bilayer Bi2Te2Se
functional: r2SCAN+rVV10
normal stiffness: 34.0 GPa/nm
shear stiffness: 15.4 GPa/nm
gap between the layers' outermost nuclei: 3.10 Å

two-layer TiTe₃
functional: r2SCAN+rVV10
normal stiffness: 57.2 GPa/nm
shear stiffness: 13.2 GPa/nm
gap between the layers' outermost nuclei: 3.35 Å

two-layer PtI₂
functional: r2SCAN+rVV10
remark: this method failed a lab check: normal stiffness
normal stiffness: 47.3 GPa/nm

two-layer Na₂Pt(OH)₆
functional: r2SCAN+rVV10
remark: this method failed a lab check: normal stiffness
normal stiffness: 169 GPa/nm

bilayer Bi2Te2S
functional: r2SCAN+rVV10
normal stiffness: 34.7 GPa/nm
shear stiffness: 14.2 GPa/nm
gap between the layers' outermost nuclei: 3.16 Å

two-layer ZrTe₃
functional: r2SCAN+rVV10
normal stiffness: 53.7 GPa/nm
shear stiffness: 13.7 GPa/nm
gap between the layers' outermost nuclei: 3.31 Å

two-layer Ta₂PdS₆
functional: r2SCAN+rVV10
normal stiffness: 63.4 GPa/nm
shear stiffness: 26.0 GPa/nm
gap between the layers' outermost nuclei: 2.27 Å

two-layer CrSiTe₃
functional: r2SCAN+rVV10
normal stiffness: 41.2 GPa/nm
shear stiffness: 12.6 GPa/nm
gap between the layers' outermost nuclei: 3.54 Å

two-layer Mn₂SbTe₂
functional: r2SCAN+rVV10
normal stiffness: 56.7 GPa/nm
shear stiffness: 14.1 GPa/nm
gap between the layers' outermost nuclei: 3.05 Å

two-layer V₂PdSe₆
functional: r2SCAN+rVV10
normal stiffness: 70.1 GPa/nm
shear stiffness: 24.3 GPa/nm
gap between the layers' outermost nuclei: 2.40 Å

two-layer VBr₂
functional: r2SCAN+rVV10
remark: this method failed a lab check: normal stiffness
normal stiffness: 42.2 GPa/nm

two-layer LiPH₂O₂
functional: r2SCAN+rVV10
remark: this method failed a lab check: normal stiffness
normal stiffness: 30.5 GPa/nm

two-layer CrAsS₄
functional: r2SCAN+rVV10
normal stiffness: 51.0 GPa/nm
shear stiffness: 16.9 GPa/nm
gap between the layers' outermost nuclei: 2.52 Å

bilayer Ta2Se3
functional: r2SCAN+rVV10
normal stiffness: 63.4 GPa/nm
shear stiffness: 14.6 GPa/nm
gap between the layers' outermost nuclei: 2.08 Å

two-layer Al₂Te₃
functional: r2SCAN+rVV10
normal stiffness: 37.6 GPa/nm
shear stiffness: 8.88 GPa/nm
gap between the layers' outermost nuclei: 2.91 Å

two-layer HfSe₂
functional: r2SCAN+rVV10
normal stiffness: 57.9 GPa/nm
shear stiffness: 17.0 GPa/nm
gap between the layers' outermost nuclei: 3.11 Å

two-layer KC₂H₃O₃
functional: r2SCAN+rVV10
remark: this method failed a lab check: normal stiffness
normal stiffness: 36.3 GPa/nm

bilayer PbAs2Se4
functional: r2SCAN+rVV10
normal stiffness: 36.9 GPa/nm
shear stiffness: 11.9 GPa/nm
gap between the layers' outermost nuclei: 2.88 Å

two-layer MoNCl₃
functional: r2SCAN+rVV10
remark: this method failed a lab check: normal stiffness
normal stiffness: 34.6 GPa/nm

bilayer TaNiTe3
functional: r2SCAN+rVV10
normal stiffness: 52.1 GPa/nm
shear stiffness: 22.5 GPa/nm
gap between the layers' outermost nuclei: 2.56 Å

bilayer NbF4
functional: r2SCAN+rVV10
remark: this method failed a lab check: normal stiffness
normal stiffness: 109 GPa/nm

bilayer HfTeS
functional: r2SCAN+rVV10
normal stiffness: 52.3 GPa/nm
shear stiffness: 15.3 GPa/nm
gap between the layers' outermost nuclei: 3.23 Å